{"formula": "BaCoGaN2", "sg": "P21", "xc": "r²SCAN", "density [g cm⁻³]": 5.55, "decomposition energy ΔE_d (compound minus competing phases) [meV atom⁻¹]": 102, "crystal binding energy relative to isolated atoms [eV atom⁻¹]": 4.33}
{"formula": "cubic Fe6Pd2N", "sg": "Fm-3m, No. 225", "xc": "r²SCAN", "density [g cm⁻³]": 8.61, "crystal binding energy relative to isolated atoms [eV atom⁻¹]": 4.59, "N(E_F) [per eV per atom]": 0.724}
{"formula": "monoclinic LiVP2O7", "sg": "C2, No. 5", "xc": "r2SCAN+U", "density [g cm⁻³]": 3.31, "decomposition energy ΔE_d (compound minus competing phases) [meV atom⁻¹]": 8}
{"formula": "orthorhombic Cr3GeC", "sg": "Cmcm, No. 63", "xc": "GGA-PBEsol", "density [g cm⁻³]": 7.34, "decomposition energy ΔE_d (compound minus competing phases) [meV atom⁻¹]": 41, "N(E_F) [per eV per atom]": 0.95}
{"formula": "rhombohedral ordered Sb2Se2.5S0.5", "sg": "R-3m, No. 166", "xc": "r2SCAN+rVV10", "density [g cm⁻³]": 5.69, "decomposition energy ΔE_d (compound minus competing phases) [meV atom⁻¹]": 21, "crystal binding energy relative to isolated atoms [eV atom⁻¹]": 3.05}
{"formula": "hexagonal RaSnWO6", "sg": "P6_3/mmc, No. 194", "xc": "r²SCAN", "density [g cm⁻³]": 8.30, "decomposition energy ΔE_d (compound minus competing phases) [meV atom⁻¹]": 366, "crystal binding energy relative to isolated atoms [eV atom⁻¹]": 5.44}
{"formula": "rhombohedral LiIn4As3", "sg": "R-3m, No. 166", "xc": "r2SCAN+rVV10", "density [g cm⁻³]": 5.46, "decomposition energy ΔE_d (compound minus competing phases) [meV atom⁻¹]": 107, "crystal binding energy relative to isolated atoms [eV atom⁻¹]": 2.95, "N(E_F) [per eV per atom]": 0.12}
{"formula": "Lu3ZnN", "sg": "Pm-3m", "xc": "r²SCAN", "density [g cm⁻³]": 10.25, "decomposition energy ΔE_d (compound minus competing phases) [meV atom⁻¹]": 45, "crystal binding energy relative to isolated atoms [eV atom⁻¹]": 4.80, "N(E_F) [per eV per atom]": 0.29}
{"formula": "monoclinic Tl2Hg3Cd5Te9", "sg": "Cm, No. 8", "xc": "r2SCAN+rVV10", "density [g cm⁻³]": 6.93, "decomposition energy ΔE_d (compound minus competing phases) [meV atom⁻¹]": 24, "crystal binding energy relative to isolated atoms [eV atom⁻¹]": 2.26}
{"formula": "cubic TiCrCuAl", "sg": "F-43m, No. 216", "xc": "GGA-PBEsol", "density [g cm⁻³]": 5.97, "decomposition energy ΔE_d (compound minus competing phases) [meV atom⁻¹]": 286, "N(E_F) [per eV per atom]": 1.33}
{"formula": "TaRh6Sb", "sg": "Cmmm", "xc": "r²SCAN", "density [g cm⁻³]": 12.03, "decomposition energy ΔE_d (compound minus competing phases) [meV atom⁻¹]": 150, "crystal binding energy relative to isolated atoms [eV atom⁻¹]": 5.71, "N(E_F) [per eV per atom]": 0.75}
{"formula": "monoclinic Li2TaO3", "sg": "C2, No. 5", "xc": "r²SCAN", "density [g cm⁻³]": 7.31, "decomposition energy ΔE_d (compound minus competing phases) [meV atom⁻¹]": 9, "crystal binding energy relative to isolated atoms [eV atom⁻¹]": 5.93}
{"formula": "trigonal Co3WN5", "sg": "P3m1, No. 156", "xc": "r²SCAN", "density [g cm⁻³]": 7.78, "decomposition energy ΔE_d (compound minus competing phases) [meV atom⁻¹]": 129, "crystal binding energy relative to isolated atoms [eV atom⁻¹]": 5.15, "N(E_F) [per eV per atom]": 0.28}
{"formula": "monoclinic SrLaYHfO6", "sg": "P2_1, No. 4", "xc": "r²SCAN", "density [g cm⁻³]": 6.77, "decomposition energy ΔE_d (compound minus competing phases) [meV atom⁻¹]": 7, "crystal binding energy relative to isolated atoms [eV atom⁻¹]": 7.03}
{"formula": "rhombohedral NaCuO2", "sg": "R-3m, No. 166", "xc": "r2SCAN+U", "density [g cm⁻³]": 4.91, "decomposition energy ΔE_d (compound minus competing phases) [meV atom⁻¹]": 38}
{"formula": "YTi4N5", "sg": "P3", "xc": "r²SCAN", "density [g cm⁻³]": 5.40, "decomposition energy ΔE_d (compound minus competing phases) [meV atom⁻¹]": 98, "crystal binding energy relative to isolated atoms [eV atom⁻¹]": 6.53, "N(E_F) [per eV per atom]": 0.35}
{"formula": "tetragonal LaCuSiTe4", "sg": "P4/nmm, No. 129", "xc": "r2SCAN+rVV10", "density [g cm⁻³]": 6.06, "decomposition energy ΔE_d (compound minus competing phases) [meV atom⁻¹]": 286, "crystal binding energy relative to isolated atoms [eV atom⁻¹]": 3.79, "N(E_F) [per eV per atom]": 0.39}
{"formula": "orthorhombic La3RuPb", "sg": "Cmcm, No. 63", "xc": "r²SCAN", "density [g cm⁻³]": 7.46, "decomposition energy ΔE_d (compound minus competing phases) [meV atom⁻¹]": 89, "crystal binding energy relative to isolated atoms [eV atom⁻¹]": 4.69, "N(E_F) [per eV per atom]": 0.82}
{"formula": "orthorhombic ZrNb2C2", "sg": "Immm, No. 71", "xc": "r²SCAN", "density [g cm⁻³]": 7.06, "decomposition energy ΔE_d (compound minus competing phases) [meV atom⁻¹]": 14, "crystal binding energy relative to isolated atoms [eV atom⁻¹]": 7.50, "N(E_F) [per eV per atom]": 0.29}
{"formula": "monoclinic VTe2", "sg": "C2/m, No. 12", "xc": "r2SCAN+rVV10", "density [g cm⁻³]": 6.55, "crystal binding energy relative to isolated atoms [eV atom⁻¹]": 3.76, "N(E_F) [per eV per atom]": 0.474}
{"formula": "trigonal V2Mo5N8", "sg": "P31m, No. 157", "xc": "r²SCAN", "density [g cm⁻³]": 7.76, "decomposition energy ΔE_d (compound minus competing phases) [meV atom⁻¹]": 9, "crystal binding energy relative to isolated atoms [eV atom⁻¹]": 5.84, "N(E_F) [per eV per atom]": 0.12}
{"formula": "CoAgAs", "sg": "Pm", "xc": "r2SCAN+rVV10", "density [g cm⁻³]": 9.17, "decomposition energy ΔE_d (compound minus competing phases) [meV atom⁻¹]": 60, "crystal binding energy relative to isolated atoms [eV atom⁻¹]": 3.83, "N(E_F) [per eV per atom]": 0.34}
{"formula": "rhombohedral NiGeO3", "sg": "R-3, No. 148", "xc": "r2SCAN+U", "density [g cm⁻³]": 6.18}
{"formula": "cubic Rh2FeAl", "sg": "Fm-3m, No. 225", "xc": "r²SCAN", "density [g cm⁻³]": 8.99, "decomposition energy ΔE_d (compound minus competing phases) [meV atom⁻¹]": -10, "crystal binding energy relative to isolated atoms [eV atom⁻¹]": 5.51, "N(E_F) [per eV per atom]": 0.95}
{"formula": "monoclinic Sc2GaO4", "sg": "P2_1/c, No. 14", "xc": "r²SCAN", "density [g cm⁻³]": 4.12, "decomposition energy ΔE_d (compound minus competing phases) [meV atom⁻¹]": 80, "crystal binding energy relative to isolated atoms [eV atom⁻¹]": 6.36}
{"formula": "rhombohedral Ni2TiSiO6", "sg": "R3, No. 146", "xc": "r2SCAN+U", "density [g cm⁻³]": 5.11, "decomposition energy ΔE_d (compound minus competing phases) [meV atom⁻¹]": 75}
{"formula": "SrSc2O2", "sg": "P4/mmm", "xc": "r²SCAN", "density [g cm⁻³]": 3.36, "decomposition energy ΔE_d (compound minus competing phases) [meV atom⁻¹]": 89, "crystal binding energy relative to isolated atoms [eV atom⁻¹]": 5.59, "N(E_F) [per eV per atom]": 0.40}
{"formula": "CeTiGe2", "sg": "P21/m", "xc": "r²SCAN", "density [g cm⁻³]": 6.53, "decomposition energy ΔE_d (compound minus competing phases) [meV atom⁻¹]": 78, "crystal binding energy relative to isolated atoms [eV atom⁻¹]": 4.82, "N(E_F) [per eV per atom]": 0.46}
{"formula": "hexagonal K7P3", "sg": "P6_3/mmc, No. 194", "xc": "r2SCAN+rVV10", "density [g cm⁻³]": 1.92, "decomposition energy ΔE_d (compound minus competing phases) [meV atom⁻¹]": 20, "crystal binding energy relative to isolated atoms [eV atom⁻¹]": 2.11}
{"formula": "orthorhombic Ba2Sr2BeO5", "sg": "Pmc2_1, No. 26", "xc": "r2SCAN+rVV10", "density [g cm⁻³]": 5.31, "decomposition energy ΔE_d (compound minus competing phases) [meV atom⁻¹]": 32, "crystal binding energy relative to isolated atoms [eV atom⁻¹]": 5.60}
{"formula": "tetragonal HfSn2O6", "sg": "I4/mmm, No. 139", "xc": "r2SCAN+rVV10", "density [g cm⁻³]": 8.77, "decomposition energy ΔE_d (compound minus competing phases) [meV atom⁻¹]": 217, "crystal binding energy relative to isolated atoms [eV atom⁻¹]": 5.79}
{"formula": "trigonal MnNb3S6", "sg": "P3m1, No. 156", "xc": "r2SCAN+rVV10", "density [g cm⁻³]": 4.83, "decomposition energy ΔE_d (compound minus competing phases) [meV atom⁻¹]": 143, "crystal binding energy relative to isolated atoms [eV atom⁻¹]": 5.42, "N(E_F) [per eV per atom]": 0.29, "measured": "MnNb3S6 (P6322): density 4.78 g/cm³ (X-ray)"}